Calculated properties

amorphous form of AlF₃, ligand transfer F* + AlCl(CH3)2 → CH3* + AlFCl(CH3), which hands CH3 to a top Al atom (originally bonded to 5 F), 1.39 nm² cell by RPBE//r²SCAN+rVV10 (remark: not checked against measurements; one site of one small amorphous model) → adsorption energy before reaction (negative if bound) -1.05 eV, ΔE_rxn (separated reactants → separated products) -0.09 eV, E(adsorbed products) − E(separated reactants) -0.86 eV, E_des of the gaseous product 0.77 eV
clean Si(001)-2×1, reaction Si3H8(g) → SiH(SiH3)2* + H* (dissociative adsorption) at the two atoms of one dimer (bare Ge and bare Ge), 2.36 nm² cell by rev-vdW-DF2//r²SCAN+rVV10 (remark: r2SCAN+rVV10 missed its lab check on barriers) → activation energy from the adsorbed state 0.56 eV, transition-state energy relative to the separated reactants -0.20 eV, energy barrier of the reverse step 1.67 eV, energetic span of the reaction path (largest rise from any state to a later one) 0.56 eV
hydroxylated alpha-Al₂O₃ (0001) carrying 15.3 × 10¹⁴ bridging OH/cm², band of the skeletal bend at C bonded to three C (2 modes per cell) at the reacting site after the step O-H* + Hf(MeCp)2Me(OMe) → O-Hf(MeCp)2(OMe)* + CH4, 1.4 nm² cell by rev-vdW-DF2 (remark: such values missed their lab check in r2SCAN+rVV10; the product may have lower forms) → intensity-weighted mean harmonic frequency 637 1/cm
H-transfer step from adsorbed AlH₂ to the Cu(111) surface, AlH₂* → AlH* + H* by rev-vdW-DF2 (remark: this method missed its lab check) → activation energy from the adsorbed reactant 0.06 eV
missing oxygen atom in amorphous In-Ga oxide with an In-to-Ga atomic ratio of 3:1, mean over 5 sites with 4 In around the O site by HSE06 (remark: a learned potential made the glass; not checked against measurements) → minimum one-hop energy barrier for vacancy migration, charge +2 0.60 eV
amorphous SiO2 with 4.1 OH per nm², reaction O-SiPh(OMe)2* + H2O → O-SiPh(OH)(OMe)* + MeOH (co-reactant's ligand exchange; following O-H* + SiPh(OMe)3 → O-SiPh(OMe)2* + MeOH; the grafted Si is bonded to one O of the surface), 1.45 nm² cell by r²SCAN+rVV10 (remark: one patch of a glass that a learned potential made) → lower bound on the imaginary vibrational wavenumber of the transition state 336 1/cm
GeH4 adsorbed on bare Ru(0001), coverage 0.99 per nm², reacted: split into GeH (on Ru) and 3 × H (on Ru), 3 Ge-H bonds opened by r²SCAN+rVV10 (remark: this method missed its lab check) → reaction energy for chemisorption from the gas, with reaction at the surface (negative = exothermic) -4.09 eV
Si in place of one W atom 4.4 Å below the W(110) surface by rev-vdW-DF2 → vertical offset of Si above the highest atoms of the clean substrate -4.49 Å, off-site displacement of Si 0.08 Å, Si–W NN distance 2.70 Å, Bader net atomic charge Q(Si) -0.27 e, Δr_max (host atoms) 0.05 Å
TiAl₃ [I4/mmm, tetragonal], manganese dopant on a titanium site by PBEsol on r²SCAN geometries (remark: not checked against measurements) → E_sol(Mn), μ_Mn = E_bulk(Mn), μ_Ti = E_bulk(Ti) 1.18 eV
substitutional N at the O site in amorphous In₂O₃, at an O site originally bonded to In at 2.10 Å, In at 2.18 Å, In at 2.21 Å, In at 2.22 Å, Fermi level at the conduction band minimum, against ½N2 and ½O2 by HSE06 (relaxed in HSE06) (remark: a learned potential made the glass; not checked against measurements, and a related check on crystals missed; one site in one model) → energy of formation for charge state +1 4.54 eV, energy of formation for charge state 0 4.69 eV, energy of formation for charge state -1 4.28 eV
gaseous GeCl2(CO)⁺, doublet, cation of: carbonyldichlorogermanium by ωB97X-D3(BJ) → centre-to-ligand Ge–Cl distance 2.086 Å, Ge–C separation 2.252 Å, ∠C–Ge–Cl 98 deg, angle Cl-Ge-Cl 117 deg
gas-phase dissociative electron attachment e⁻ + n-C4F9 → CF3CF2CF2CF + F⁻, parent molecule: nonafluorobutyl radical by r²SCAN-D4//ωB97X-D3(BJ) (remark: not checked against measurements) → thermochemical threshold at 0 K 1.82 eV
ZnF₂(110), ligand transfer F* + SiCl4 → Cl* + SiFCl3, which hands Cl to a top Zn atom (originally bonded to 5 F), 1.65 nm² cell by r²SCAN+rVV10 → length of the Cl–Zn bond formed in the reaction, in the product geometry 2.54 Å
gas-phase reaction SnMe3Et → SnHMe3 + C2H4 by transition-state theory on PBE0-D3(BJ) (remark: not checked against measurements) → log10(k∞/s⁻¹) at 200 °C -23.0, log10(k∞/s⁻¹) at 300 °C -16.7, log10(k∞/s⁻¹) at 400 °C -12.2
vacant N site near the junction of Si₂N₂O with the (001) surface of Si, 4.6 Å into the amorphous Si2N2O from interface 2, at a site bonded to 3 Si by HSE06 (remark: one site in one model) → total spin moment in charge state -1 0.00 μB, shortest Si-Si distance across the vacancy in charge state -1 2.27 Å
Ge_Mo point defect in suspended monolayer 2H-MoSe₂ by HSE06 (remark: the spin is unsure; may be a broken-symmetry spin state; such sites, shapes and spins missed their lab check) → total spin magnetisation (q = +1) 1 μB
amorphous In-Ga-Zn-O (In:Ga:Zn = 2:1:1), O atom (bonded to 2 In and 1 Ga; to 2 In and 1 Zn without the defect; 2.33 Å from the defect) at an O vacancy (charge +2; the missing O was bonded to 1 In and 2 Ga; nearest metals In at 2.1 Å, Ga at 2.6 Å, Ga at 2.7 Å, Zn at 3.2 Å and In at 3.3 Å) by r2SCAN (remark: such values missed their lab check; a learned potential made the glass) → C_Q(¹⁷O) 6.49 MHz, asymmetry parameter η of the electric field gradient tensor 0.17
gas-phase reaction e + Co(CO)₂(NO)(PH₃) → CO⁺ + Co(CO)(NO)(PH₃) + 2e by ωB97M-V//ωB97X-D3(BJ) (remark: not checked against measurements; spin-contaminated) → thermochemical threshold at 0 K 15.43 eV
polar orthorhombic (Pca2_1) Hf₀.₅Zr₀.₅O₂, Gd on 6.25% of cation sites, Si on 3.12% of cation sites, compensating O vacancies on 1.56% of O sites, stress-free, one quasi-random Zr15Hf14Gd2SiO63 cell, uniform polarization reversal with oxygen crossing the cation planes, through Pbcm by r2SCAN (remark: the same calculation in r2SCAN+rVV10 missed its lab check; real films switch at far lower fields) → intrinsic coercive field from max. dE/dP along the path, forward switching 19.6 MV/cm, homogeneous-switching coercive field from the path's steepest slope, backward 22.6 MV/cm
Ge (Fd-3m) doped with 0.781 at.% substitutional Sb (3.4×10²⁰ cm⁻³), periodic array of neutral dopants, at the undoped r2SCAN lattice, no spin-orbit coupling, conduction band edge taken at L by r2SCAN (remark: the same calculation in HSE06 missed its lab check) → optical band gap widening of the undoped host with the same number of electrons in the rigid-band model 0.373 eV, Drude effective mass of the dopant-free host with as many conduction electrons, modelled with rigid bands 0.146 m0, bare plasma frequency ωp of the pristine host under rigid-band n-type doping to the same carrier density 1.80 eV
gas-phase reaction SiMe3(nBu) → SiHMe3 + C4H8, C4H8: 1-butene by transition-state theory on r²SCAN-D4//PBE0-D3(BJ) (remark: not checked against measurements) → log10(k∞/s⁻¹) at 200 °C -24.5, log10(k∞/s⁻¹) at 300 °C -17.8, log10(k∞/s⁻¹) at 400 °C -13.1
one He atom on free-standing graphene with a divacancy whose 4 rim atoms are replaced by N by RPBE-D3(0) on r²SCAN+rVV10 geometries (remark: r2SCAN+rVV10 missed its lab check on the few such cases measured) → E_ads (physisorption, negative = bound) -0.040 eV
reaction GaClBr(g) → GaBr(g) + Cl(g) by B2GP-PLYP-D3(BJ)//ωB97X-D3(BJ) (remark: not checked against measurements) → BDE at 0 K 2.06 eV
the a fault with a vector of about [0.56 -0.63 0.5], which began as the Al-rich antiphase boundary on (2 1 0) with displacement vector 1/2[1 -1 1] in CsCl-type NiAl by r2SCAN (remark: it slid to another displacement vector as it relaxed) → largest void radius, taken to atomic centers with no atomic radius subtracted 1.76 Å